Calculated properties

r²SCAN run on okayamalite (Ca2SiB2O7) finished: mean electron effective mass = 0.61 electron masses
r²SCAN run on SrIn2Sn in P2_1/m, no. 11, 119Sn Mössbauer spectrum finished: isomer shift against CaSnO3 or SnO2 (Sn) = 2.07 mm/s, quadrupole splitting (Sn) = -0.29 mm/s, field gradient Vzz (Sn) = 3.34 ×10²¹ V/m², field gradient's asymmetry (Sn) = 0.43
r²SCAN run on Y2AgAu3 in P4mm, no. 99 finished: plasma frequency = 4.43 eV, rms Fermi velocity = 6.61 ×10⁵ m/s, resistivity times mean free path = 17.4 ×10⁻¹⁶ Ω m², lowest plasma frequency = 4.21 eV, highest plasma frequency = 4.54 eV, resistivity times mean free path along best axis = 16.7 ×10⁻¹⁶ Ω m²
r²SCAN run on Y11Si10 in I4/mmm, no. 139 finished: nearest neighbours (Si–Si) = 2.41 Å, nearest neighbours (Y–Si) = 2.82 Å
r²SCAN run on Fe3RuPt12 in P4/mmm finished: sizes of spin moments (with spin-orbit coupling, Fe) = 3.57 μB, sizes of spin moments (with spin-orbit coupling, Ru) = 1.71 μB
r²SCAN+U+rVV10 run on CrI3 in C2/m, no. 12 finished: elastic constant (C46) = -0.8 GPa
HSE run on CsGdTeS in P-6m2, no. 187 finished: calculated least direct gap = 1.92 eV, calculated band gap with spin-orbit coupling = 1.70 eV
r²SCAN run on InSn3 in Immm, no. 71 finished: volume = 27 Å³ per atom
r²SCAN run on Mn2Zn5 in C2/c, no. 15 finished: elastic constant (C11) = 153 GPa, elastic constant (C12) = 69.3 GPa, elastic constant (C13) = 56.3 GPa, elastic constant (C22) = 137 GPa, elastic constant (C23) = 59.6 GPa, elastic constant (C33) = 157 GPa
r²SCAN run on Bi3TiNbO9 in P2_1, no. 4 finished: electron mass (along b) = 0.72 m_e, electron mass (along a) = 1.2 m_e
r²SCAN run on Na2Li2RhO4 in C2/m, no. 12 finished: energy above hull = 23 meV/atom, cohesive energy = 4.03 eV/atom, density = 3.80 g/cm³
r²SCAN+rVV10 run on KHC5O4S2 in P2_1/c, no. 14 finished: electrons per atom (filled shells, O 2p) = 4.6, band centre from the valence band top (filled shells, O 2p) = -5.10 eV, electrons per atom (filled shells, S 3p) = 3.7, band centre from the valence band top (filled shells, S 3p) = -4.79 eV
HSE run on KFe2VCl8 in P-1, no. 2 finished: calculated band gap = 1.9 eV
r²SCAN+rVV10 run on La8As3P3N in R-3m finished: mean Bader charge (La) = 1.59 e, mean Bader charge (As) = -1.75 e, mean Bader charge (P) = -1.82 e, mean Bader charge (N) = -1.85 e
r²SCAN+rVV10 run on BaSrMgP2 in Cmc2_1, no. 36 finished: mean electron effective mass = 0.54 electron masses
r²SCAN + spin-orbit coupling run on CsAuAl2Br8 in R-3, no. 148 finished: valence spin splitting = 0.00 meV, valence spin splitting coefficient α = 0.00 eV Å, conduction spin splitting = 0.00 meV, conduction spin splitting coefficient α = 0.00 eV Å